Calculated properties

LAK on r2SCAN geometries run on a-InGaZnO₄, O atom (bonded to 1 In and 2 Ga; 2.90 Å from the defect) at an O vacancy holding one H (charge +1; as H on metal; the missing O was bonded to 3 In and 1 Ga; nearest metals In at 2.2 Å, Ga at 2.3 Å, In at 2.3 Å, In at 2.7 Å and Ga at 3.6 Å) (remark: such values missed their lab check; a learned potential made the glass) finished: electric quadrupole coupling constant C_Q of the O-17 nucleus = 4.73 MHz